First-principles data

Within r2SCAN+U, triclinic SrCo₂(PO₄)₂ [#2] (temp. 300 K) is found to have a frequency below which heat is carried in 100 nm grains (50%) of 50 cm-1 and a frequency below which heat is carried in 100 nm grains (90%) of 133 cm-1.